Calculated properties

hexagonal MoRu₇ (space group P6̄m2)
functional: linear response in r²SCAN
total EPC strength: 0.54

Sc5Sn3 (space group P63/mcm)
functional: r²SCAN
E_f: -0.8 eV per atom